PET-OMat-S (machine-learned potential) predicts that NiPd5Si3 (space group I-4m2, No. 119) has a C44 of 39.96 GPa, an isotropic Poisson ratio (VRH) of 0.393, an isotropic aggregate VP of 4.971 km s⁻¹, a speed of sound (shear waves, polycrystal) of 2.090 km s⁻¹ and a Debye temperature from elastic constants of 284.4 K.
DFT (PBEsol) gives ZrAgSn (space group P-62m) a C44 of 52.49 GPa, an isotropic Poisson ratio (VRH) of 0.324, an isotropic aggregate VP of 4.426 km s⁻¹, a speed of sound (shear waves, polycrystal) of 2.258 km s⁻¹ and a Debye temperature from elastic constants of 277.0 K.
PET-OMat-S (machine-learned potential) gives Ag5CoSn2 (space group R3m, No. 160) a C44 of 11.71 GPa, an isotropic Poisson ratio (VRH) of 0.425, an isotropic aggregate VP of 3.182 km s⁻¹, a speed of sound (shear waves, polycrystal) of 1.149 km s⁻¹ and a Debye temperature from elastic constants of 147.5 K.
MACE-MPA-0+D3(BJ) (machine-learned potential) predicts that Zn4AlGaO7 (space group P63/mmc, No. 194) has a C44 of 48.66 GPa, an isotropic Poisson ratio (VRH) of 0.367, an isotropic aggregate VP of 6.479 km s⁻¹, a speed of sound (shear waves, polycrystal) of 2.970 km s⁻¹ and a Debye temperature from elastic constants of 444.7 K.